Simulation summary

1. RuFeSc2 (#123): DFT-r2SCAN (remark: doubtful: the cell and its end members may not have kept one structure) energy of mixing from ScFe and ScRu in the Pm-3m structure -20.70 meV/atom